Simulation summary

monoclinic In$_6$TeS$_5$ (Cm, No. 8) by DFT-LDA (remark: doubtful: it includes the strain energy of another functional's geometry) -> energy of mixing from InTe and InS in the R-3m structure 11.51 meV/atom